Gd,Si-codoped t-Hf0.5Zr0.5O2 (P42/nmc) with 6.25% Gd and 3.12% Si on the cation sublattice and 1.56% of O sites vacant for charge compensation, zero pressure, one Zr15Hf14Gd2SiO63 SQS by DFT (PBEsol) (remark: the same calculation in r2SCAN+rVV10 missed its lab check) -> energy relative to the polar Pca21 phase -17.6 meV per formula unit
isolated system of one neutral nitrogen atom and one neutral zinc atom, lowest-energy state found, classical scattering from the repulsive branch, N incident on Zn at rest, as a function of laboratory energy by scalar-relativistic r2SCAN (remark: not checked against measurements) -> nuclear stopping cross section (at 121 eV) 75.4 eV Å², nuclear stopping cross section (at 364 eV) 126 eV Å², nuclear stopping cross section (at 1214 eV) 204 eV Å², nuclear stopping cross section (at 3643 eV) 265 eV Å²
low-density amorphous structure of InGaZnO4 at 5.53 grams per cubic centimetre, In atom (neighbours O at 2.09, 2.12, 2.12, 2.21 and 2.51 Å; nearest metal Ga at 3.13 Å; 2.74 Å from the defect) at interstitial H (charge +1; as a hydroxyl; nearest metals Zn at 2.5 Å, In at 2.6 Å, In at 2.6 Å, In at 2.7 Å and Ga at 2.9 Å) by r2SCAN meta-GGA (remark: such values missed their lab check, which had only other elements; a learned potential made the glass; the sign means little, as η is near 1) -> quadrupole coupling C_Q of ¹¹⁵In -244 MHz, field-gradient asymmetry η 0.94
Ge on B's site in free-standing monolayer h-BN by r2SCAN+rVV10 (remark: depends on the cell's size; not checked against measurements) -> formation energy when neutral (from diamond-structure Ge and α-B) 4.77 eV